Crystal & Space group & Method & Result \\
\hline
monoclinic Li$_4$Ge$_2$I$_7$Br & Pm, monoclinic & HSE06 & calculated smallest direct band-gap energy E$_g$,dir 1.84 eV; calculated E$_g$ (with SOC) 1.73 eV \\
monoclinic AuBr$_2$Cl & C2/m, monoclinic & r²SCAN+rVV10 & calculated smallest direct band-gap energy E$_g$,dir 0.81 eV \\
triclinic Rb$_4$ZnO$_3$ & P$\bar{1}$, triclinic & HSE06 & calculated smallest direct band-gap energy E$_g$,dir 3.05 eV \\
dicesium tin hexaiodide double perovskite & - & HSE06 & calculated smallest direct band-gap energy E$_g$,dir 0.96 eV \\
trigonal SrPb$_2$Se$_3$ & P$\bar{3}$m1, trigonal & HSE06 & calculated smallest direct band-gap energy E$_g$,dir 1.51 eV \\
tetragonal CsRb$_3$NaH$_5$ & P4/nmm, tetragonal & HSE06 & calculated smallest direct band-gap energy E$_g$,dir 3.92 eV \\
monoclinic RuP$_8$ & C2/m, monoclinic & HSE06 & calculated smallest direct band-gap energy E$_g$,dir 0.69 eV \\
tetragonal Bi$_2$ScO$_4$Br & P4/mmm, tetragonal & HSE06 & calculated smallest direct band-gap energy E$_g$,dir 2.92 eV \\
cubic Li$_6$NBr$_2$F & Fm$\bar{3}$m, cubic & HSE06 & calculated smallest direct band-gap energy E$_g$,dir 3.41 eV \\
orthorhombic BaSiS$_3$ & Pnma, orthorhombic & r²SCAN+rVV10 & calculated smallest direct band-gap energy E$_g$,dir 2.71 eV \\
monoclinic ScTeCl & C2/m, monoclinic & HSE06 & calculated smallest direct band-gap energy E$_g$,dir 1.90 eV \\
CsCuSe & Cmcm & HSE06 & calculated smallest direct band-gap energy E$_g$,dir 2.82 eV; mass density 4.22 g/cc; energy relative to competing phases 53 meV per atom \\
orthorhombic PbGe$_2$S$_3$ & Cmc2$_1$, orthorhombic & HSE06 & calculated smallest direct band-gap energy E$_g$,dir 1.64 eV \\
rhombohedral Sr$_4$N$_2$HCl & R$\bar{3}$m, rhombohedral & r²SCAN+rVV10 & calculated smallest direct band-gap energy E$_g$,dir 2.18 eV \\
rhombohedral LiMnSb & R$\bar{3}$m, rhombohedral & HSE06 & calculated smallest direct band-gap energy E$_g$,dir 1.89 eV \\
Ra2SrI6 & P-3m1 & HSE06 & calculated smallest direct band-gap energy E$_g$,dir 4.40 eV \\